Simulation summary

formula  system  method  remark  minimum C-Rh distance between adsorbate C and surface Rh [angstrom]
CoCp(CO)2 adsorbed on bare Rh(111)  molecularly adsorbed at 1.01 per nm²  vdW-DF2  at best metastable, as a reacted form is lower in r2SCAN+rVV10  1.98